First-principles data

| Compound | Case | Theory | Remark | Equilibrium trap charge state with the Fermi level at Ev of GaN [e] | Charge state with the lowest formation energy for EF at the CBM of GaN [e] |
|---|---|---|---|---|---|
| O-substituted N dangling bond (two Si and one Ga back-bond) near the interface of Si3N4 grown on the polar faces of GaN | 1.4 Å into the amorphous Si3N4 from interface 1, the Ga face, (0001), of GaN against Si3N4 | r2SCAN meta-GGA | one site in one model; shallow levels aren't counted; the defect moves or rebonds away from this site; the carrier is trapped on other atoms nearby | 1 | 0.00 |
| near-interfacial nitrogen vacancy in the SiO2/GaN(1-100) system | 3.3 Å into the GaN from interface 1, at a site bonded to 4 Ga | HISS | one site in one model; shallow levels aren't counted | 3 | -1 |
| Ca_Ga near the Al2O3/GaN(0001) interface | 3.3 Å into the GaN from interface 1, the Ga face, (0001), of GaN against Al2O3 | HISS | one site in one model; shallow levels aren't counted | 1 | -1 |